First-principles data

Cr3B2 (space group P4/mbm, tetragonal), neutral antisite Cr on the B sublattice, B-rich environment, 30 atoms per supercell
functional: DFT-r2SCAN
remark: doubtful
formation energy E_f: 4.9 eV